First-principles data

According to B3LYP-D4/C-PCM, the first transition state in the aqueous cleavage of the Si-Si bond of Si(OH)3-SiH3 (a cluster model of silicon) by water (helped by H3PO4) (3 further explicit waters, etchant at 1 mol/L, associative path; at this point: Si-O forms) has an interatomic distance r(Si-Si) for the bond to the departing group of 2.391 Å, an absolute value of the imaginary frequency of 123 cm^-1, a Si···O distance for the bond being formed of 2.225 Å and an angle between the incoming and leaving groups at the reaction center of 178 degrees.

At the B3LYP-D4/C-PCM level, the second transition state in the aqueous cleavage of the Si-Si bond of SiH(SiH3)(OH)-SiH3 (a cluster model of silicon) by HF2⁻ (3 further explicit waters, etchant at 1 mol/L, associative path; at this point: Si-Si breaks) shows an interatomic distance r(Si-Si) for the bond to the departing group of 3.076 Å and an absolute value of the imaginary frequency of 62 cm^-1.

According to B3LYP-D4/C-PCM, the second intermediate in the aqueous oxidation of the Si-Si bond of Si(OH)3-SiH3 (a cluster model of silicon) by H2O2 (2 further explicit waters, etchant at 1 mol/L, multistep oxidation; at this point: adduct) has an interatomic distance r(Si-Si) for the bond to the departing group of 2.354 Å.

At the ωB97X-D3(BJ) level, the gas-phase silylation reaction Si(CH₃)₄ + Si₂H₆ → CH₃Si(CH₃)₂SiH₃ + SiH₃CH₃ shows a Si-Si distance (new bond in the first product) of 2.33 Å, a Si-Si Mayer bond order (new bond in the first product) of 0.93, a Hirshfeld (stockholder) charge on the silicon atom at the site of reaction in the first product of 0.29 e, a Si-C distance (new bond, second product) of 1.87 Å, a MBO of the newly formed Si–C bond in product 2 of 1.10 and a Hirshfeld atomic charge of Si in the second reaction product of 0.31 e.

At the B3LYP-D4/C-PCM level, the fourth intermediate in the aqueous cleavage of the Si-Si bond of SiH2(OH)-Si(OH)3 (a cluster model of silicon) by HF2⁻ (3 further explicit waters, etchant at 1 mol/L, associative path; at this point: with the bond broken and a new group on the center) shows an interatomic distance r(Si-Si) for the bond to the departing group of 5.099 Å.

According to B3LYP-D4/C-PCM, the first transition state in the aqueous cleavage of the Si-Si bond of SiH(OH)-Si on an edge of a ten-atom cage cut from silicon and capped with H, as on a (100) face (a cluster model of silicon) by OH⁻ (3 further explicit waters, etchant at 1 mol/L, associative path; at this point: Si-O forms and H transfer) has an interatomic distance r(Si-Si) for the bond to the departing group of 2.343 Å, an absolute value of the imaginary frequency of 93 cm^-1, a Si···O distance for the bond being formed of 2.573 Å and an angle between the incoming and leaving groups at the reaction center of 84 degrees.

According to B3LYP-D4/C-PCM, the second intermediate in the aqueous cleavage of the Si-Si bond of Si(SiH3)(OH)2-SiH3 (a cluster model of silicon) by water (helped by F⁻) (3 further explicit waters, etchant at 1 mol/L, associative path; at this point: with the bond broken and a new group on the center) has an interatomic distance r(Si-Si) for the bond to the departing group of 4.318 Å.

At the B3LYP-D4/C-PCM level, the first intermediate in the aqueous cleavage of the Si-Si bond of SiH2(OH)-Si(SiH3)3 (a cluster model of silicon) by HF2⁻ (3 further explicit waters, etchant at 1 mol/L, associative path; at this point: adduct) shows an interatomic distance r(Si-Si) for the bond to the departing group of 2.372 Å, a length of the new Si-F bond of 1.835 Å and an angle between the newly formed bond and the leaving-group bond of 89 degrees.